{"formula": "ordered GeS0.5Te1.5", "sg": "#164", "xc": "DFT (LDA)", "density of electronic states g(E) within roughly 0.4 eV on either side of the Fermi level [states/eV per atom]": 0.552}